Computed values

PBE+D3(BJ) run on Mo2SSe3 in P-6m2, -0.5% biaxial strain in the (0001) plane finished: lattice parameter a = 3.228 angstrom, length of lattice vector c = 25.18 angstrom, ρ = 6.736 g/cm³, mean NN distance = 2.483 angstrom, distance from molybdenum to the closest atom in its first coordination shell = 2.409 angstrom, longest Mo bond length in the first coordination shell = 2.526 angstrom
optB88-vdW run on AsVSe4 in P-6m2 (remark: doubtful: it includes the strain energy of another functional's geometry) finished: E_form = -0.23 eV atom⁻¹
HSE06@PBE run on InAlPAs in R3m finished: calculated energy band gap = 1.58 eV
SCAN run on PdCoSn₂ in Pnnm (remark: doubtful: it includes the strain energy of another functional's geometry) finished: E_form = -0.19 eV atom⁻¹
GFN1-xTB (tight binding) run on InAlP₂ in P4̄m2 finished: cell volume per atom = 23.8 Å³/atom
MS2 run on BiSb₃Se₂Te₄ in Cm, (001) biaxial strain, ε = +1.6% finished: calculated energy band gap = 0.21 eV
r²SCAN run on Nb₂W₃C₂N₃ in P6̄m2, (0001) biaxial strain, ε = +1% finished: near-Fermi-level density of states (DOS, window half-width ≈ 0.2 eV) = 0.235 states/eV per atom, strain energy per atom = 5.226 meV per atom, average in-plane stress (σxx + σyy)/2 (tensile > 0) = 7.781 GPa
mBJ run on Zn2GaAl3O8 in R-3m finished: calculated Eg^dir = 5.466 eV